DFT results

* homoepitaxial Co adatom on Co(0001) under 3% biaxial compressive strain: RPBE shortest distance to an Co atom at the most stable adsorption site 2.28 angstrom, height above the topmost atom of the clean surface at the most stable adsorption site 1.78 angstrom, Bader charge in the most favourable adsorption site 0.10 e, magnitude of the Hirshfeld atomic spin population N↑ − N↓ of the adatom at the minimum-energy site 2.16 Bohr magnetons, E(hcp) − E(fcc) -0.083 eV